r²SCAN predicts that Mn22RuB6(22-1) [Cm, monoclinic] has a γ_surf of 2.19 J m-2.
r²SCAN gives TlCuF6(311) [Fm-3m, cubic] a γ_surf of 0.58 J m-2.
r²SCAN gives FrPtTlSb2(110) [Cmcm, orthorhombic] a γ_surf of 0.09 J m-2.
PBEsol predicts that AcFeNi2(0001) [R-3m, rhombohedral] has a γ_surf of 1.38 J m-2.
r²SCAN gives CsScO2(010) [Cmce, orthorhombic] a γ_surf of 0.16 J m-2.
r²SCAN predicts that the (210) surface of Ti3Sn [Pm-3n] has a γ_surf of 1.74 J m-2.
r²SCAN gives Ca5Ni9(10-17) [R3m, rhombohedral] a γ_surf of 1.10 J m-2.
r²SCAN gives TcAs4(11-1) [Cc, monoclinic] (remark: may be polar) a γ_surf of 0.93 J m-2.
r²SCAN gives NaCdP(101) [P4/nmm, tetragonal] a γ_surf of 0.47 J m-2.
PBEsol gives Ti2Mn3Al(0001) [P63/mmc, hexagonal] (spin-restricted) a γ_surf of 2.74 J m-2.
r²SCAN gives CaC2(100) [P2/m, monoclinic] a γ_surf of 0.67 J m-2.
r²SCAN predicts that Ni6CuGa(113) [P4/mmm, tetragonal] has a γ_surf of 2.07 J m-2.
r²SCAN predicts that CoNi6Ga(0001) [P-6m2, hexagonal] has a γ_surf of 1.83 J m-2.
r²SCAN predicts that the (100) surface of V3Cr2GaSn2 [I4/m] has a γ_surf of 1.24 J m-2.
r²SCAN gives Mn3Ir(111) [Cmcm, orthorhombic] a γ_surf of 2.01 J m-2.
r2SCAN+rVV10 predicts that the (001) surface of Cr4Pd [I4/mmm] has a γ_surf of 2.10 J m-2.